crystal & space group & system & functional & remark & result \\
\hline
Ru & P63/mmc & free-standing 2.99 nm thick (0001) film, 14 atomic layers, with 7.9 H atoms/nm² adsorbed in an ordered layer on the top face, 300 K, current along [11-20], by projection on atomic spheres & r²SCAN & - & proportion of the total ballistic conductance G_bal in the hydrogen adlayer 0.1 %; G_layer/G_total (ballistic, layer 1 from the top) 9.0 %; G_layer/G_total (ballistic, layer 2 from the top) 6.1 %; G_layer/G_total (ballistic, layer 3 from the top) 6.4 %; G_layer/G_total (ballistic, layer 4 from the top) 6.9 %; G_layer/G_total (ballistic, layer 5 from the top) 6.9 % \\
monoclinic HfO2 & P21/c & Ca–N complex (Ca(Hf)–N(O)), in its lowest form at each charge & HSE06 & the supercell may bias an open shell's anisotropy; not checked against measurements & variation in defect formation energy with Fermi level at the top of the valence band, charge state +1, isotropic volume change of -1.5% 199 meV; variation in defect formation energy with Fermi level at the top of the valence band, charge state +1, isotropic volume change of +1.5% -203 meV; ΔE_form (-2% biaxial strain, (001) plane, q = +1, EF at VBM) 279 meV; ΔE_form (+2% biaxial strain, (001) plane, q = +1, EF at VBM) -405 meV; change in defect formation energy at -1% strain under uniaxial stress along [100], charge state +1, Fermi level at the VBM 74 meV; change in defect formation energy at +1% strain under uniaxial stress along [100], charge state +1, Fermi level at the VBM -80 meV \\
InGaAs2 & - & recoiling As atom, CuAu-ordered zinc blende structure, bonded to 2 Ga and 2 In, 144-atom cell at 0 K, kicked about 3° off [-1-1-1], 2° from pointing at a bonded neighbour, on a line that passes 0.1 Å from the In atom 2.6 Å ahead, one trajectory after a recoil of 11.9 eV & HSE06 on r²SCAN geometries & not checked against measurements & excess energy of the relaxed damaged cell over the undamaged cell 5.01 eV \\
Cl/Si(100)-(2×1) (1 ML, one Cl per dimer atom) & - & C atom (bonded to 3 H and Al; one of 2 alike) of intact adsorbed AlHMe2, coverage 0.85 per nm² & r²SCAN ΔSCF on r²SCAN+rVV10 geometries & its lab check passed, but had no case like this; at best metastable, as a reacted form is lower & C 1s binding energy (referenced to the vacuum level of the adsorbate-free surface, calibrated to one measured line) 288.11 eV \\
interstitial-type H defect near the interface of an orthorhombic Hf0.5Zr0.5O2(100) layer on non-crystalline Al2O3 & - & 3.5 Å into the amorphous Al2O3 from interface 1, bonded to 1 O at charge +1, bonded to 2 Al at charge -1 & HSE06 & one site in one model; one charge is only metastable; its depth differs with its charge; this method missed its lab check & ε(+1/0) − E_VBM (orthorhombic Hf0.5Zr0.5O2) 5.78 eV; adiabatic (+1/0) trap level below the orthorhombic Hf0.5Zr0.5O2 conduction band -0.21 eV; thermodynamic charge-state transition energy (+1/0) measured from the valence band top of amorphous Al2O3 5.32 eV; separation between the amorphous Al2O3 conduction-band edge and the +1/0 trap level, EC − Et 0.12 eV \\
4H-SiC & - & Al–Mg complex (Al(Si)–Mg(Si)), 4H polytype, charge -1, spin 1, on the hexagonal site of Si and the quasi-cubic site of Si, about Cs symmetry, nucleus: C with 3 Si at 1.86 to 1.87 Å and 1 Mg at 2.15 Å, 3.55 Å from the atom with the most spin & PBEsol on HSE06 geometries & - & isotropic ¹³C hyperfine coupling constant 13.0 MHz; ¹³C anisotropic hyperfine parameter b (A∥ = a + 2b) 17.2 MHz; spin density integrated over the atom's Voronoi cell 0.372 electrons \\
binding of C6H6O3 to aqueous [TaO(OH)4(H2O)]⁻, giving [TaO(C6H5O3)(OH)3]⁻ with release of 2 H2O & - & ligand, in any protonation state: maltolate & r²SCAN-D4/SMD//B3LYP-D4 with 12 explicit outer waters & not checked against measurements, and ωB97M-V/SMD's mean absolute error on binding constants is 2.5 log units & base-10 logarithm of the equilibrium constant at 25 °C 9.2 \\
α-cristobalite SiO2(101) surface with 4.9 single silanol groups/nm² & - & reaction O-AlMe(OiPr)* + H2O → O-AlMe(OH)* + iPrOH (co-reactant's ligand exchange; following O-H* + AlMe2(OiPr) → O-AlMe(OiPr)* + CH4; the grafted Al is bonded to one O and one OH of the surface), 1.63 nm² cell & r²SCAN+rVV10 & - & slab HOMO energy vs. vacuum after reaction (any gas-phase product removed) -7.33 eV; position of the reacted slab's lowest empty electronic state relative to E_vac after release of any product gas -1.82 eV; change in outward dipole moment per cell from the pre-reaction to the post-reaction surface (any gaseous product removed) -0.33 e Å \\
ZrO2 & P42/nmc & Si on Zr's site & r²SCAN with HSE06 band edges & a charge may not be stable; the carriers may be the host's own; the host's gap may be too narrow; the carriers probably lie mostly on the host's atoms & charge-state transition level (0/2-) referenced to the VBM 5.54 eV; charge-state transition level (0/2-) under the CBM 0.17 eV \\
the reactant complex of the gas-phase ligand exchange Al(CH3)2Cl + SiH(CH3)3 → AlH(CH3)Cl + Si(CH3)4 & - & singlet & PBE0-D3(BJ)//ωB97X-D3(BJ) & not checked against measurements & enthalpy relative to the separated reactants at 298 K -42.7 kJ mol⁻¹ \\
HN(CH3)2 on the (111) surface of platinum & - & - & optB88-vdW//rev-vdW-DF2 & the same calculation in rev-vdW-DF2 missed its lab check on binding energies & ΔG_ads (harmonic approximation, 200 °C, 10 Pa) -0.21 eV; ΔG_ads (harmonic approximation, 300 °C, 10 Pa) 0.05 eV; ΔG_ads (harmonic approximation, 400 °C, 10 Pa) 0.31 eV \\
Hf substituted at the Ru position in non-crystalline Ru50Ti50 & - & mean over sites & PBEsol on r²SCAN geometries & not checked against measurements; a learned potential made the glass; only 2 sites gave a value; sites were chosen for an easy hop of the host's atom & binding energy to a neighboring Ru vacancy (positive = attractive) -0.17 eV \\
gaseous InMe2F & - & name: fluorodimethylindium & binary-encounter-Bethe (BEB) theory on G0W0 levels//ωB97X-D3(BJ) & not checked against measurements & kiz (Maxwellian, Te = 2 eV) 1.9e-16 m³/s; kiz (Maxwellian, Te = 3 eV) 1.8e-15 m³/s; kiz (Maxwellian, Te = 5 eV) 1.3e-14 m³/s; kiz (Maxwellian, Te = 10 eV) 7.3e-14 m³/s \\
a-HfO2/a-In2O3 stack & - & O atom (bonded to 1 H at 0.98 Å and 2 In at 2.15 to 2.18 Å; bonded to the added H; 5.6 Å into the amorphous In2O3 from the interface) at Al on In's site with added H (charge +3; 4.1 Å into the amorphous In2O3 from the interface) in a stack & PBEsol ΔSCF on HSE06 geometries & atoms' shifts narrowly missed their lab check; one small model of the interface; includes a wider rearrangement of the stack & O 1s binding energy shift relative to the average inside the defect-free amorphous In2O3 1.89 eV; initial-state contribution to the O 1s core-level shift relative to the mean line position inside defect-free amorphous In2O3 1.15 eV; O 1s final-state shift, referenced to the mean peak position in the interior of the pristine amorphous In2O3 0.74 eV \\
*NH3 + *O → *NH2 + *OH on ScSi(010) (Sc/Si-terminated, cell axes c < a < b) & - & - & harmonic transition-state theory on r²SCAN+rVV10//rev-vdW-DF2 & the same calculation in rev-vdW-DF2 missed its lab check on barriers & log10 of the reverse rate coefficient in s⁻¹ per surface site at 300 °C, for unit coverages of the reacting species 4.3 \\
H at an interstitial site in amorphous In-Ga-Mg oxide (In:Ga:Mg = 1:1:1 at. ratio) & - & 154-atom sample no. 2 & HSE06 & a learned potential made the glass; the activation energy is too high, to judge by measurements on In-Ga-Zn oxides & long-range migration enthalpy Em from the ground-state site, q = +1 1.08 eV \\
amorphous InGaZnO4 slab bearing 6.9 OH per square nanometer of surface & - & band of the O-H stretch of hydrogen-bonded OH bonded to Ga (one mode per cell) at the reacting site before the step O-HfCl3* + H2O → O-HfCl2(OH)* + HCl (earlier: HfCl4 binds at O-H and loses Cl as HCl), 1.2 nm² cell & rev-vdW-DF2 & not checked against measurements; one small patch, and a learned potential made the glass; other bonds also changed, which the equation doesn't show & absolute IR intensity A per cell (E-field perpendicular to the surface) 0.5 km/mol \\
amorphous Ta2O5 with 4.7 OH groups per square nanometer & - & reaction O-Ta(NMe2)4* + H2O → O-Ta(NMe2)3(OH)* + HNMe2 (co-reactant's ligand exchange; following O-H* + Ta(NMe2)5 → O-Ta(NMe2)4* + HNMe2; the grafted Ta is bonded to one O and one OH of the surface), 1.27 nm² cell & rev-vdW-DF2//r²SCAN+rVV10 & r2SCAN+rVV10 missed its lab check on barriers; a barrierless path may exist; one patch of a glass that a learned potential made & transition-state energy relative to the adsorbed state 0.00 eV; relative energy of the transition state (zero = separated reactants) -0.06 eV; reverse activation barrier measured from the adsorbed final state 0.69 eV \\
the gas-phase ion-pair formation e⁻ + S(OtBu)2 → S(OtBu)⁻ + OtBu⁺ (rearranged) + e⁻ & - & - & B2GP-PLYP-D3(BJ)//ωB97X-D3(BJ) & not checked against measurements & thermodynamic threshold (T = 0 K) 7.03 eV \\
a-Al2O3/a-In3GaZn2O8 stack & - & O vacancy with added F (charge +1; 1.8 Å into the amorphous Al2O3 from the interface; nearest its centre are F at 0.0 Å, Al at 1.8 Å and Al at 1.9 Å) in a stack & PBEsol on HSE06 geometries & atoms' shifts narrowly missed their lab check; one small model of the interface; includes a wider rearrangement of the stack & initial-state Al 2p binding energy shift due to the defect, for a single atom 1.8 Å from the defect centre 0.71 eV; initial-state Al 2p binding energy shift due to the defect, for a single atom 1.9 Å from the defect centre 0.68 eV; initial-state O 1s binding energy shift due to the defect, for a single atom 2.5 Å from the defect centre 0.53 eV; initial-state Ga 2p binding energy shift due to the defect, for a single atom 2.5 Å from the defect centre 0.29 eV; initial-state O 1s binding energy shift due to the defect, for a single atom 2.6 Å from the defect centre 0.26 eV; defect-induced chemical shift of the oxygen 1s binding energy (initial state, one atom, lower-valued of 2 environments at 2.7 Å from the defect centre) 0.37 eV \\
first intermediate in the aqueous cleavage of the Si-N bond of Si(NH2)2-NH in the ring Si(NH2)2NH(SiH2NH)3 (a cluster model of silicon nitride) by H3PO4 & - & 3 further explicit waters, etchant at 1 mol/L, associative path; at this point: adduct & B3LYP-D4/C-PCM & - & Si-N bond distance (bond to the leaving group) 1.783 Å; Si–O bond distance (new bond) 1.804 Å; entering group–reaction centre–leaving group bond angle 94 deg \\
gas-phase ligand exchange Mo(N(CH3)2)4 + Si2H6 → MoH(N(CH3)2)3 + CH3N(CH3)SiH2SiH3 & - & - & PBE0-D3(BJ)//ωB97X-D3(BJ) (ωB97X-V for some structures) & not checked against measurements & ΔHTS (T = 298 K, triplet, step 2/2, rel. to separated reactants) 31.2 kJ mol⁻¹ \\
surface reaction SiBr2I2* → SiBr2I* + I* over ZrSi2(021), Si-terminated, axes c < a < b & - & - & RPBE//rev-vdW-DF2 & - & ETS relative to the gas-phase reactant 0.17 eV \\
W(110) with a 0.5 ML p(2×1) O overlayer in threefold hollow sites & - & reaction WF6 → WF5* + F* (dissociative adsorption), 1.13 nm² cell & r²SCAN+rVV10 & not checked against measurements & precursor-state adsorption energy before reaction (negative = bound) -0.76 eV; E(product, best site found) − E(separated reactants) -1.29 eV \\